| crystal | space group | system | method | remark | initial-state Mo 3d core-level shift (CLS) in binding energy vs. pristine bulk, mean over 2 atoms 4.1 Å from the defect centre [eV] | S 2p initial-state CLS (binding-energy scale, perfect-crystal reference) of one atom at a distance of 4.1 Å from the defect centre [eV] |
|---|---|---|---|---|---|---|
| 2H-MoS2 | P6_3/mmc | chlorine dopant on a sulfur site complexed with a titanium dopant on a molybdenum site, 2H, expt. lattice, -1 charge state | r2SCAN | such values missed their lab check, which had only other elements | -0.58 | -0.30 |